Computed values

crystal, symmetry, method, remark, result
Ru2CaSiC, Cmcm, r²SCAN, -, interband ε2 (0.5 eV) 52; interband ε2 (0.75 eV) 38; interband ε2 (1 eV) 41; interband ε2 (1.25 eV) 27; interband ε2 (1.5 eV) 19; interband ε2 (2 eV) 12
Pd5Ca2Si3, Ibam, r²SCAN, -, permittivity at 633 nm (ε1) -11; permittivity at 633 nm (ε2) 12
Ni15TiGe4, P4/mmm, r²SCAN, -, nearest neighbours (Ni–Ni) 2.49 Å; nearest neighbours (Ni–Ge) 2.50 Å; nearest neighbours (Ti–Ni) 2.51 Å
Cr2VGe, P42/mmc, r²SCAN, -, interband ε2 (0.5 eV) 50; interband ε2 (0.75 eV) 46; interband ε2 (1 eV) 42; interband ε2 (1.25 eV) 38; interband ε2 (1.5 eV) 37; interband ε2 (2 eV) 26
CdPdEu, Pnma, r²SCAN, -, nearest neighbours (Pd–Cd) 2.83 Å; nearest neighbours (Eu–Pd) 3.13 Å
V2TiBi6O16, C2, HSE06, -, calculated band gap 3.5 eV
Rb3TbSc2Se6, C2/m, r2SCAN+rVV10, -, volume 28 Å³ per atom
GdRh3B, Pm-3m, r²SCAN, -, interband ε2 (3 eV) 14; interband ε2 (5 eV) 9.5
Bi2AcCs3Se6, C2/m, r2SCAN+rVV10, -, mean Bader charge (Cs) 0.77 e; mean Bader charge (Bi) 1.19 e; mean Bader charge (Ac) 2.00 e; mean Bader charge (Se) -1.11 e
PtCoTi2, P4/mmm, r²SCAN, "metallic, and in good metals electrons carry most of the heat", bulk over shear modulus 2.49; longitudinal sound speed 5.12 km/s; transverse sound speed 2.62 km/s; mean sound speed 2.94 km/s; Debye temperature 359 K; minimum lattice thermal conductivity 0.97 W/(m K)
ThCuNaS3, Cmcm, r²SCAN, -, hole mass (along a) 1.4 m_e; hole mass (along b) 2.6 m_e; hole mass (along c) 3.9 m_e
MnAg2SrBr8, P2/m, r2SCAN+U+rVV10, -, field gradient Vzz (Mn) 1.00 ×10²¹ V/m²; field gradient's asymmetry (Mn) 1; quadrupole coupling size (Mn) 7.98 MHz; highest NQR line (Mn) 2.11 MHz
Pb8O13P2, C2/m, r2SCAN+rVV10, -, gap slope with pressure -17.3 meV/GPa; calculated gap slope with log volume 0.78 eV; calculated least direct gap slope with log volume 0.41 eV; hydrostatic bulk modulus 45.2 GPa
Al5Y9S21, R3, HSE06, -, calculated band gap with spin-orbit coupling 3.32 eV
BeCe2S4, P21/m, HSE06, -, calculated band gap 1.5 eV
Ti2VPd8, C2/m, r²SCAN, -, nearest neighbours (Ti–Pd) 2.61 Å; nearest neighbours (V–Pd) 2.70 Å
Bi4ZrScY2, P2/m, r2SCAN+rVV10, -, mean Bader charge (Y) 1.66 e; mean Bader charge (Sc) 1.54 e; mean Bader charge (Zr) 1.51 e; mean Bader charge (Bi) -1.59 e
Ni3La, R-3m, r²SCAN, -, reflectance (450 nm) 55 %; reflectance (550 nm) 52 %; reflectance (633 nm) 56 %; reflectance (650 nm) 57 %
NiBi2CaO6, P21/c, r2SCAN+U, -, mean Bader basin volume (Ca) 11.4 Å³; mean Bader basin volume (Bi) 18.2 Å³; mean Bader basin volume (Ni) 6.7 Å³; mean Bader basin volume (O) 12.6 Å³
Hf3Pd2AuAl3, P-62m, r²SCAN, -, mean Bader charge (Hf) 1.65 e; mean Bader charge (Pd) -2.82 e; mean Bader charge (Au) -3.39 e; mean Bader charge (Al) 1.36 e
Mn5Ir, Cmmm, r²SCAN, -, "electrons per atom (filled shells, Mn 3d) 5.6; band centre from the Fermi level (filled shells, Mn 3d) -3.42 eV; electrons per atom (filled shells, Ir 5d) 8.2; band centre from the Fermi level (filled shells, Ir 5d) -3.32 eV"
Al4Au3PtSr2, P-4m2, r²SCAN, -, colour CIELAB (L*) 85; colour CIELAB (a*) -1; colour CIELAB (b*) 2; colour CIELAB (C*) 3
Ba2GaAsTe5, Pnma, r2SCAN+rVV10, -, field gradient Vzz (Ba) -1.98 ×10²¹ V/m²; field gradient's asymmetry (Ba) 0.62; quadrupole coupling size (Ba) 11.3 MHz; highest NQR line (Ba) 6.00 MHz; field gradient Vzz (Ga) 2.88 ×10²¹ V/m²; field gradient's asymmetry (Ga) 0.78
BaAl2, P4/nmm, r²SCAN, "metallic, and in good metals electrons carry most of the heat", bulk over shear modulus 1.35; longitudinal sound speed 3.79 km/s; transverse sound speed 2.31 km/s; mean sound speed 2.55 km/s; Debye temperature 247 K; minimum lattice thermal conductivity 0.49 W/(m K)
Zn4RhLu, F-43m, r²SCAN, -, field gradient Vzz (Lu) 0.00 ×10²¹ V/m²; field gradient Vzz (Rh) 0.00 ×10²¹ V/m²; field gradient Vzz (Zn) -1.12 ×10²¹ V/m²; field gradient's asymmetry (Zn) 0.00; quadrupole coupling size (Zn) 3.30 MHz; highest NQR line (Zn) 0.989 MHz
C15H15FN2O3, P-1, r2SCAN+rVV10, -, field gradient Vzz (F) 26.9 ×10²¹ V/m²; field gradient's asymmetry (F) 0.24
Rh2Mg2Si, P4/mbm, r²SCAN, -, interband ε2 (3 eV) 15; interband ε2 (5 eV) 7.8
Ag2SrGeF8, P2/m, HSE06, -, calculated least direct gap 3.70 eV; calculated band gap with spin-orbit coupling 3.66 eV
TaAu5, C2/m, r²SCAN, -, absorption of a small sphere in water (400 to 700 nm) 17 μm²/μm³; absorption of a small sphere in water (700 to 1350 nm) 4.5 μm²/μm³
Rh2Pd3Pt3, Pmmm, r²SCAN, -, volume 15 Å³ per atom
La3Al2Si3, Cmcm, r²SCAN, -, "electrons per atom (filled shells, Si 3p) 2.9; band centre from the Fermi level (filled shells, Si 3p) -2.89 eV"
ZnPt4Si3, Pm, r²SCAN, -, plasma frequency 4.17 eV; rms Fermi velocity 6.88 ×10⁵ m/s; resistivity times mean free path 21.2 ×10⁻¹⁶ Ω m²; lowest plasma frequency 3.07 eV; highest plasma frequency 5.54 eV; resistivity times mean free path along best axis 14.0 ×10⁻¹⁶ Ω m²